First-principles data

Q: What does PBEsol give for YGeNO₂ in I2₁2₁2₁?
A: The softest optical mode frequency at q = 0 (negative if unstable) is -45.73 cm⁻¹.

Task: estimate the SevenNet-0 (machine-learned potential) result for CrRu₂MoN₄ in P3̄m1.
Answer: elastic stiffness constant C44 13.55 GPa and Poisson's ratio (Voigt–Reuss–Hill average) 0.382

Task: estimate the LDA result for CsGeBiI6 in P-31c (remark: doubtful: it includes the strain energy of another functional's geometry).
Answer: total-energy difference E − E(ordered P312) 0.039 meV per atom

Q: What does SG4 give for phosphorus(III) fluoride (PF₃) in Ama2 (under 4 GPa) (remark: doubtful)?
A: The electron effective mass m* is 2.49 m0.

Q: What does AM05 give for BaSrMg₅Cd₅ in Pmmm (remark: doubtful: it includes the strain energy of another functional's geometry)?
A: The E_form is -0.21 eV per atom.

Task: estimate the PBEsol result for Sc₃InGaN₅ in Imm2 (under biaxial strain of -3% in the (001) plane).
Answer: hole effective mass (harmonic mean over directions) 0.449 m0, energy difference ΔE with respect to the unstrained lattice 29.89 meV per atom and mean biaxial stress (tension positive) -14.61 GPa

Task: estimate the PBEsol result for Cd2HgZnS4 in Pm (Pm order with 62% unlike pairs).
Answer: volume per atom 23.5 Å³/atom

Q: What does rVV10 give for C₁₀H₈N₂O₂Te in P1̄?
A: The Voigt–Reuss–Hill shear modulus is 4.58 GPa, the polycrystalline Young's modulus (Hill) is 12.51 GPa and the Poisson's ratio (Voigt–Reuss–Hill average) is 0.365.